compound, theory, remark, charge-neutral formation energy with respect to bcc molybdenum and bcc tungsten [eV]
molybdenum occupying one tungsten site in a single layer of 2H-WS₂ in vacuum with both in-plane lattice constants reduced by 2%, r2SCAN+rVV10, not checked against measurements, -0.24